According to r2SCAN+rVV10, an AbA-CbC-stacked bilayer of Janus MoSSe (Se-Mo-S, bottom to top) on WSe2 (stacking listed bottom to top, anions in uppercase, layers strained to a common in-plane lattice constant) (remark: not checked against measurements) has a valence band maximum at the Γ point with respect to the top-surface vacuum level of -6.030 eV, a contribution of layer 1 from the bottom to the valence band maximum of 26 %, a contribution of layer 2 from the bottom to the valence band maximum of 74 %, a CBM energy at the K point referenced to the top-surface vacuum level of -4.731 eV, a fraction of the CBM state localized on layer 1 from the bottom of 0.00 % and a fraction of the CBM state localized on layer 2 from the bottom of 100 %.
According to RPBE//r2SCAN+rVV10, the reaction PH3(g) → PH2* + H* (dissociative adsorption; PH2 goes to the Ga atom and H to the P atom) at the two atoms of one dimer (bare Ga and bare P) on clean GaP(001) with the (2×4) mixed-dimer reconstruction (surface cell area 2.36 nm²) (remark: not checked against measurements) has an E_ads before reaction (negative = bound) of -0.29 eV and an E(product) − E(separated reactants) of -0.55 eV.
At the rev-vdW-DF2 level, the reaction Ru(C6H6)(chd)(g) + 12 (CH3)2NNH2(g) → Ru(s) + 12 CH3NCH2(g) + 12 HCN(g) + 19 H2(g) (chd: 1,3-cyclohexadiene) (remark: this method missed its lab check, putting depositions too far uphill) shows an electronic energy of reaction of 21.34 eV, a ΔG_rxn (200 °C, each gas at 1 bar) of -5.36 eV, a ΔG_rxn (300 °C, each gas at 1 bar) of -9.75 eV and a ΔG_rxn (400 °C, each gas at 1 bar) of -14.21 eV.
According to HSE06 on r2SCAN+rVV10 geometries, a slab model of the orthorhombic Pca21 HfO2 (010) surface (free-standing, 6 cation layers) (1 × 2 surface unit cell, both faces bare, polar direction [001]) (remark: this method missed its lab check; the k-mesh can miss a band edge) has an IP (bulk VBM, average of both sides) of 8.61 eV.
According to r²SCAN, an O atom (bonded to 2 In, 1 Ga and 1 Zn; 3.69 Å from the defect) at an O vacancy (charge 0; the missing O was bonded to 2 In and 1 Ga; nearest metals In at 1.4 Å, Ga at 1.7 Å, In at 2.2 Å, Ga at 3.7 Å and Ga at 3.7 Å) in amorphous InGaZnO4 (remark: such values missed their lab check; a learned potential made the glass) has a nuclear quadrupole coupling constant C_Q of ¹⁷O of 2.87 MHz and an asymmetry η_Q of the quadrupole coupling tensor of 0.72.
At the r2SCAN + T-matrix level, Si replacing Ga in wurtzite GaN (space group P6_3mc) (charge state +1) (remark: not checked against measurements; the defect's scattering is probably a little low; a weak resonance can come from the cell's size) shows a phonon frequency at the scattering resonance of 7.6 THz.
According to r²SCAN, Al on Ga's site next to interstitial O in β-Ga2O3 (space group C2/m) (charge -2, on the Ga site with 6 O at 1.94 to 2.08 Å, atom: O with 4 Ga at 2.03 to 2.07 Å and 3 O at 2.38 to 2.41 Å, part of the defect) has an O Bader charge q (ground state) of -1.34 e.
At the HSE06 on r2SCAN geometries level, an O atom (bonded to 2 In, 1 Ga and 1 Zn; 3.38 Å from the defect) at an O vacancy (charge +2; the missing O was bonded to 2 In, 1 Ga and 1 Zn; nearest metals Zn at 2.2 Å, Ga at 2.4 Å, In at 2.4 Å, In at 2.6 Å and Zn at 3.5 Å) in a-In–Ga–Zn–O with cation ratio In:Ga:Zn = 2:1:1 (remark: such values missed their lab check; a learned potential made the glass) shows a nuclear quadrupole coupling constant C_Q of ¹⁷O of -2.47 MHz.
According to ωB97M-V//ωB97X-D3(BJ), the gas-phase reaction e + FeCl2(CO)2 → CO⁺ + FeCl2(CO) + 2e (remark: not checked against measurements) has a reaction threshold energy from thermochemistry at 0 K of 14.71 eV.
According to binary-encounter-Bethe (BEB) theory on Hartree-Fock orbitals with an ωB97M-V threshold, gaseous MgH(OiPr) (name: hydrido(isopropoxo)magnesium) (remark: not checked against measurements) has a peak total electron-impact ionisation cross-section of 13.2 Å² and an incident electron energy at maximum ionization cross section of 72 eV.
At the r2SCAN-D4//PBE0-D3(BJ) level, the gas-phase reaction SnCl4 + H2O → SnCl3(OH) + HCl (remark: not checked against measurements) shows a reaction enthalpy at 298 K of 52.4 kJ mol⁻¹.
According to transition-state theory on rev-vdW-DF2//r2SCAN+rVV10, the reaction OH* + Hacac → acac* + H2O (Hacac = acetylacetone (enol)) on amorphous Ta2O5 with 4.7 OH per nm² (1.27 nm² cell, gas at 10 Pa) (remark: this method missed its lab check on sticking probabilities; one patch of a glass that a learned potential made; the slab has a lower form) has a log10 of the site-normalized net reaction rate in s⁻¹ at 150 °C, with competing channels neglected of 4.4, a log10 of the site-normalized net reaction rate in s⁻¹ at 250 °C, with competing channels neglected of 4.4, a log10 of the site-normalized net reaction rate in s⁻¹ at 350 °C, with competing channels neglected of 4.2 and a log10 of the site-normalized net reaction rate in s⁻¹ at 450 °C, with competing channels neglected of 3.8.
According to CCSD(T)//PBE0-D3(BJ), the gas-phase reaction Y(NEtMe)3 → YH(NEtMe)2 + MeN=CHMe (remark: not checked against measurements; the saddle lies below the separated products) has a ΔH‡_298K for a single step of 85.5 kJ mol⁻¹.
At the r2SCAN+rVV10 level, Sn-doped CaTiO3 perovskite (2 Sn replacing Ti per 8 f.u.) (one SQS supercell relaxed to zero stress, P21 symmetry, pseudocubic a ≤ b ≤ c) (remark: not checked against measurements) shows a unit-cell dimension a of 3.838 angstrom, a length of lattice vector b of 3.844 angstrom, a c of 3.852 angstrom, a volume per formula unit of 56.82 Å³, a mean angle subtended at a shared anion by adjacent octahedral cations of 152.0 ° and a largest deviation of α, β or γ from 90° of 1.2 °.
At the HSE level, P on Si's site next to interstitial H in beta-Si3N4 (space group P63/m) (charge +1, spin 1/2, about C1 symmetry, nucleus: Si with 4 N at 1.73 to 1.74 Å, 2.66 Å from the atom with the most spin) (remark: this charge is never the stable one) shows a net spin within the atom's Voronoi cell of -0.001 electrons, a p-projected spin magnetization within the atom's PAW sphere of -0.001 electrons and a d-orbital spin population in the atom's PAW sphere of -0.001 electrons.
According to HSE, a Na interstitial in Cu2O (space group Pn-3m) (remark: a lower state may be missing; the carriers may be the host's own; this method missed its lab check on levels) has a zero-phonon energy for hole capture at a centre of charge 0 of 1.72 eV, a relaxation energy E_rel (hole capture, initial charge 0) of 0.61 eV, a mean phonon energy ħω for hole capture at q = 0 of 27 meV, a classical nonradiative hole-trapping barrier (defect charge 0 before capture) of 0.49 eV, a free-to-bound emission peak (radiative hole capture, initial q = 0) of 1.10 eV and a PL FWHM (300 K, hole capture, initial charge 0) of 0.44 eV.